Computed values

TiNbNi4Al2 [R-3m] by PET-OMat-S (machine-learned potential) → compression modulus 172 GPa
GeTe [P6_3/mmc] by WC (remark: doubtful: it includes the strain energy of another functional's geometry) → E − E_rocksalt 58.29 meV atom⁻¹